HSE06 hybrid DFT gives C12H8Br2O (space group Ccc2) a theoretical VBM–CBM gap of 4.19 eV.
r2SCAN meta-GGA gives Rb2CdPu3O12 (space group P1) a theoretical VBM–CBM gap of 0.88 eV.
HSE06 hybrid DFT predicts that TaEuCsS4 (space group P21/m) has a theoretical VBM–CBM gap of 2.15 eV.
HSE06 hybrid DFT predicts that Ni2TeO3Cl2 (space group P21/m) has a theoretical VBM–CBM gap of 3.72 eV.